DFT results

## RuAl (Pm-3m), B trapped at a vacancy of Ru, B next to 7 Ru and 1 Al, one Al atom moved from its own site to a site of Ru
r2SCAN results
remark: rough, from a coarse k-mesh
relaxation volume: -3.8 Å³

## free-standing 2H-MoSe$_{2}$ monolayer with Mn at the Mo site
HSE06 results
remark: a hybrid suits the metal reservoir poorly; a lower bound, as the guest's own compounds aren't counted; not checked against measurements
formation energy when neutral (Mo-rich, with Mn from α-Mn): 2.29 eV
formation energy when neutral (Se-rich, with Mn from α-Mn): -0.02 eV

## the reaction Al(N(CH3)2)2(Cp)* → Al(N(CH3)2)2* + (Cp)* on Al-terminated Al3Ti(110)
harmonic transition-state theory on r²SCAN+rVV10//rev-vdW-DF2 results
remark: the same calculation in rev-vdW-DF2 missed its lab check on barriers; the barrier may be too low, as DFT didn't follow the whole path
log10 of the forward rate constant in s⁻¹ (200 °C): 7.2
log10 of the forward rate constant in s⁻¹ (300 °C): 8.2
log10 of the forward rate constant in s⁻¹ (400 °C): 8.9
log10 of the backward rate constant in s⁻¹ (300 °C, per site at unit coverages): 4.9
log10 of the reaction probability per collision from the gas (300 °C): 0.0

## C at the asymmetric 52.2° grain boundary (3 -4 0)/(2 -11 10) (Σ75) in fcc Rh, lowest arrangement found, 3.69 solute atoms per nm²
r2SCAN results
remark: not checked against measurements
segregation energy from its most stable site in bulk Rh (negative if bound) (mean per solute atom): -0.74 eV

## Si-doped antipolar orthorhombic Pbca HfO$_{2}$ with 9.38% of the cation sites occupied by Si, stress-free, one quasi-random Hf29Si3O64 cell
PBEsol results
remark: not checked against measurements
shortest edge of the pseudocubic cell: 4.964 Å
middle edge of the pseudocubic cell: 5.039 Å
longest edge of the pseudocubic cell: 5.171 Å

## isolated neutral Rb–Rh atom pair, lowest electronic state found, relative to the separate atoms
scalar-relativistic r²SCAN results
remark: not checked against measurements
interaction energy (2.2 Å apart): -0.564 eV

## monoclinic (P21/c) ZrO2 with Nd on 18.8% of the cation sites and compensating vacancies on 4.69% of the O sites, stress-free, one quasi-random Zr26Nd6O61 cell
HSE06 results
remark: not checked against measurements
shortest edge of the pseudocubic cell: 5.239 Å
middle edge of the pseudocubic cell: 5.270 Å
longest edge of the pseudocubic cell: 5.367 Å

## GaInO$_{4}$Zn (P2/m), tin-on-indium substitution complexed with a vacancy on the gallium sublattice, with its cations ordered, in its lowest form at each charge
HSE06 results
remark: its two charges lie on unlike sites or axes; not checked against measurements
transition level above valence band (-1/-2): 1.35 eV
pressure coefficient of the transition level's height above the valence band (-1/-2): -4 meV/GPa
pressure coefficient of the transition level's depth below the conduction band (-1/-2): 27 meV/GPa